{"formula": "initially bare GaAs(110), after adsorbing 11.8 Cl per nm²", "case": "1.35 nm² cell", "xc": "r²SCAN+rVV10", "remark": "a rebuilt layer, which a real surface needn't reach; from a provisional projection", "mean ICOHP of the intact back bonds to As before the modification (surface Ga bonded to 1 Cl of the added atoms) [eV]": -4.89, "mean ICOHP of the intact back bonds to As after the modification (surface Ga bonded to 1 Cl of the added atoms) [eV]": -5.09}